DFT results

At the MACE-MPA-0 (machine-learned potential) level, the neutral H_i defect in Mg2Ru2P (space group C2/m) (pure-element reservoirs, 30-atom supercell) shows an E_f of 0.07 eV.